{"compound": "BaZn(CO3)F2", "space_group": "P63/m", "system": "K on Ba's site", "method": "r²SCAN with HSE06 band edges", "remark": "further charges may be stable", "unpaired electrons (charge 0)": 1, "unpaired electrons (charge -1)": 0.00}
{"compound": "luzonite-type In0.25Ga0.75P", "system": "point defect Ni(Ga)", "method": "r²SCAN with HSE06 band edges", "unpaired electrons (charge 0)": 3, "unpaired electrons (charge -1)": 2, "unpaired electrons (charge -2)": 1}
{"compound": "okayamalite (Ca2SiB2O7)", "system": "point defect Li(Ca)", "method": "r²SCAN with HSE06 band edges", "remark": "further charges may be stable", "unpaired electrons (charge 0)": 1, "unpaired electrons (charge -1)": 0.00}
{"compound": "rhombohedral ordered Mg0.2Cd0.8S", "space_group": "R3m", "system": "point defect S(Cd), crystallographic site 3a located at 0, 0, 0.4", "method": "r²SCAN+rVV10 with HSE06 band edges", "unpaired electrons (charge +2)": 0.00, "unpaired electrons (charge +1)": 1, "unpaired electrons (charge 0)": 0.00, "unpaired electrons (charge -2)": 0.00}
{"compound": "monoclinic CuMgInTe3", "space_group": "Cm", "system": "point defect Va(Mg)", "method": "r²SCAN+rVV10 with HSE06 band edges", "remark": "further charges may be stable", "unpaired electrons (charge -1)": 1, "unpaired electrons (charge -2)": 0.00}
{"compound": "monoclinic palladium selenite (PdSeO3)", "space_group": "P2_1/m", "system": "point defect H(i)", "method": "r²SCAN+rVV10 with HSE06 band edges", "unpaired electrons (charge +1)": 0.00, "unpaired electrons (charge 0)": 1, "unpaired electrons (charge -1)": 0.00}
{"compound": "MgCd3Te4", "space_group": "P-43m", "system": "interstitial Cd", "method": "r²SCAN+rVV10 with HSE06 band edges", "remark": "further charges may be stable", "unpaired electrons (charge +2)": 0.00, "unpaired electrons (charge +1)": 1, "unpaired electrons (charge 0)": 0.00}
{"compound": "orthorhombic tungsten(VI) dichloride dioxide (WO2Cl2)", "space_group": "Pmc2_1", "system": "point defect Va(Cl)", "method": "r²SCAN+rVV10 with HSE06 band edges", "remark": "further charges may be stable", "unpaired electrons (charge +1)": 0.00, "unpaired electrons (charge 0)": 1}